Compound, Symmetry, Case, Theory, Remark, Result
HfZrO4, Pc, "F on O's site next to Y on Hf's site, polar orthorhombic phase, Hf and Zr in alternate (001) planes, charge 0, on the O site with 2 Hf at 2.04 to 2.13 Å and 1 Zr at 2.17 Å", r2SCAN meta-GGA, -, Bader atomic charge at a single O site (distance to defect centre: 2.3 Å) -1.33 e; Bader atomic charge at a single O site (distance to defect centre: 2.4 Å) -1.35 e; Bader atomic charge at a single O site (distance to defect centre: 2.5 Å) -1.33 e; average Bader charge of 2 O atoms 2.8 Å from the defect center -1.35 e; Bader atomic charge at a single O site (distance to defect centre: 3.0 Å) -1.36 e; Bader atomic charge at a single Zr site (distance to defect centre: 3.0 Å) 2.67 e
c-elemental silicon, -, "gold-chromium pair (Au_{Si}–Cr_{i}), charge +1, spin 1, about C3v symmetry, nucleus: Au with 4 Si at 2.36 to 2.49 Å and 1 Cr at 2.59 Å, part of the defect, 2.59 Å from the atom with the most spin", HSE06 hybrid DFT, "transition-metal guests' couplings missed their lab check; may be spin-contaminated; rough, as it's sensitive to the k-mesh; the orbital term is left out, and may be large", isotropic hyperfine parameter a for ¹⁹⁷Au -9.76 MHz; ¹⁹⁷Au anisotropic hyperfine coupling b (A_∥ = a + 2b) 0.06 MHz